crystal; space group; system; method; remark; result
gas-phase reaction W(NtBu)2H(NMe2) → W(NtBu)2 + HNMe2; -; -; r2SCAN-D4//PBE0-D3(BJ); not checked against measurements; ΔH_298K for the reaction 340.7 kJ mol⁻¹
cubic WN; Pm-3m; Au in an interstitial position; r2SCAN; not checked against measurements; heat of solution of Au from bulk gold 5.36 eV
amorphous In-Ga-Zn oxide (In:Ga:Zn = 1:1:2); -; "Ga atom (bonded to 5 O; 3.65 Å from the defect) at interstitial H (charge -1; as H on metal; nearest metals Zn at 1.7 Å, In at 1.9 Å, Zn at 2.3 Å, Zn at 2.9 Å and Ga at 3.1 Å)"; r2SCAN; "such values missed their lab check; a learned potential made the glass; usually not the lowest form at this charge; includes a lasting rearrangement of the glass"; "⁷¹Ga C_Q 26.5 MHz; quadrupolar asymmetry 0.61"
hexagonal GaN; P63mc; inversion boundary (IDB* model) with (10-10) boundary plane, ε∥ = +2% (biaxial, in-plane, tension positive), repeat distance 30 Å; r2SCAN; "not checked against measurements; a shift away from the gap comes only from the repetition"; "calculated decrease in band gap -0.024 eV; ΔEv relative to the perfect crystal -0.006 eV; conduction-band-edge shift with respect to the defect-free crystal, ΔE_CBM 0.018 eV"
ZnF2(110); -; reaction Zn* + 2 F* + HI(g) → Zn vacancy + ZnFI(g) + HF(g) at a top Zn atom (originally bonded to 5 F), 1.65 nm² surface cell; HSE06-D3(BJ)//r2SCAN+rVV10; r2SCAN+rVV10 missed its lab check on which materials etch; energy of the overall reaction per atom removed 2.55 eV
Ni(TMEDA)Cl2 + Si2H6 → NiH(TMEDA)Cl + SiH3SiH2Cl (ligand exchange, gas phase); -; tmeda: tetramethylethylenediamine; ωB97X-D3(BJ); -; "length of the reacting Ni–Cl bond in the first reactant 2.21 Å; BO_Mayer(Ni–Cl) of the reacting bond in reactant 1 0.83; q(Ni) (Hirshfeld, reactant 1) 0.28 e; d(Si–H) of the reacting bond in the second reactant 1.49 Å; Mayer bond order (MBO) of the reactive Si–H bond in the second reactant 0.95; Hirshfeld charge of the reacting Si atom in the second reactant 0.2 e"
isolated B⁰–B⁰ atom pair; -; ΔE = E_pair − ΣE_atom, lowest electronic state identified; scalar-relativistic MP2; not checked against measurements; "interaction energy at a separation of 0.05 Å 5357.7 eV; interaction energy at a separation of 0.07 Å 3455.4 eV; interaction energy at a separation of 0.1 Å 2108.3 eV; interaction energy at a separation of 0.125 Å 1517.2 eV; interaction energy at a separation of 0.15 Å 1140.0 eV; interaction energy at a separation of 0.2 Å 692.0 eV"
an extra Tl atom in hydrogenated amorphous silicon carbonitride (SiCN:H) with 39% H; -; charge +1, Fermi level at mid-gap, mean over cells' lowest sites; r2SCAN; "not checked against measurements; the glass is a bond-switching model; the glass settled further in some cells"; "formation energy with μ_Tl = E(bulk Tl) 1.13 eV; solution energy referenced to the isolated Tl atom -0.95 eV"
the Al vacancy on Al/Y-terminated D019 Al3Y(10-10); -; ideal cut, lowest-energy termination; r2SCAN; "this method missed its lab check on pure metals' adatoms; a lower path may exist"; "migration energy perpendicular to [001] 2.76 eV; Arrhenius activation energy for diffusion (formation + migration) at right angles to [001], stoichiometric material at 300 °C 4.00 eV; migration energy barrier Em across [001] with respect to the path's lowest metastable configuration 2.21 eV"
amorphous GaZnO_x (Ga/Zn = 1/1); -; "H atom (neighbours Zn at 1.77 Å (which has 3 O), Zn at 1.87 Å (4 O); nearest O at 2.51 and 2.60 Å) with the most spin in its sphere at interstitial H (charge 0; as H on metal; nearest metals Zn at 1.8 Å, Zn at 1.9 Å, Zn at 3.0 Å, Ga at 3.2 Å and Zn at 3.3 Å)"; LAK on r2SCAN geometries; "a learned potential made the glass; the structure isn't a minimum in HSE06; this form is never the stable one in HSE06"; "isotropic hyperfine coupling a_iso(¹H) 714 MHz; ¹H hyperfine interaction along the principal axis of weakest coupling 713 MHz; ¹H hyperfine interaction along the principal axis of second-strongest coupling 713 MHz; largest-magnitude principal value of the ¹H hyperfine tensor 715 MHz"
SiO2 on Si(001) (model 3); -; "O atom (bonded to 2 Si at 1.56 to 1.75 Å with an angle of 136°; 2.3 Å from the defect's centre; 3.1 Å into the amorphous SiO2 from the interface) at interstitial H (charge -1; 4.5 Å into the amorphous SiO2 from the interface) in a stack"; HSE06 ΔSCF; "atoms' shifts narrowly missed their lab check; one small model of the interface"; ΔEB(O 1s) relative to the same atom in the defect-free system -2.72 eV
amorphous InGaO_x (In/Ga = 3/1); -; "O atom (bonded to 4 In; 3.93 Å from the defect) at interstitial H (charge -1; as a hydroxyl; nearest metals In at 2.6 Å, In at 2.7 Å, In at 2.8 Å, In at 2.9 Å and In at 3.1 Å)"; r2SCAN; "such values missed their lab check; a learned potential made the glass; it may ionize in a larger cell; metals trap two of the electrons, and in HSE06 such forms are almost never as stable as charge +1; the sign means little, as η is near 1"; "nuclear quadrupole coupling constant C_Q of ¹⁷O -1.86 MHz; quadrupolar asymmetry 0.98"
single P dopant replacing a host atom 1.2 Å under the Cu(110) surface; -; P does not stay on-site when relaxed; rev-vdW-DF2; this method missed its lab check on pure metals; "formation energy of substitutional P at the Cu site relative to PH3(g) − 3/2 H2(g) and Cu(s) -0.53 eV; segregation energy E_seg with respect to the same type of site at a depth of 3.7 Å (negative if this site is favoured) -0.41 eV"
Ca-doped, O-deficient tetragonal Hf0.25Zr0.75O2 (P42/nmc) with Ca on 3.12% of cation sites and compensating vacancies on 1.56% of O sites; -; unstressed, disorder represented by a single Zr24Hf7CaO63 quasirandom cell; PBEsol; not checked against measurements; "smallest of the three pseudocubic lattice parameters 5.073 Å; middle pseudocubic lattice parameter 5.074 Å; longest pseudocubic lattice constant 5.166 Å"
hydroxylated wurtzite ZnO(0001) surface with 5.6 OH per nm² in bridge sites; -; "C atom (in C6H18N3Sn; bonded to 3 H and N; one of 6 alike) of the adsorbed product of the step O-H* + Sn(NMe2)4 → O-Sn(NMe2)3* + HNMe2, adsorbed at an areal density of 0.92/nm²"; HSE06 ΔSCF on r2SCAN+rVV10 geometries; "its lab check passed, but had no case like this; the slab has an unscreened polarization field; the slab's own field lowers the top's lines by roughly 0.2 eV against the substrate's; the product may have lower forms"; C 1s core ionization energy (relative to the vacuum level of the surface with no adsorbate, calibrated using one experimental peak) 288.98 eV
Al,Si-codoped polar orthorhombic (Pca2_1) HfO2 with Al on 6.25% and Si on 3.12% of the cation sites and compensating vacancies on 1.56% of the O sites; -; unstressed, disorder represented by a single Hf29Al2SiO63 quasirandom cell; PBEsol; not checked against measurements; "a 5.225 Å; unit-cell edge b 4.974 Å; lattice constant c 5.020 Å"